Compound	System	Functional	Remark	Energy relative to the polar Pca21 film [meV per formula unit]
antipolar orthorhombic Pbca HfO2 with a gadolinium cation fraction of 6.25% and a compensating oxygen-vacancy concentration of 1.56% of O sites	film constrained in plane to the (001) net of the polar phase, biaxially strained by -2%, own lowest-energy orientation, alloy modeled by one Hf30Gd2O63 SQS	r²SCAN	not checked against measurements	-39.1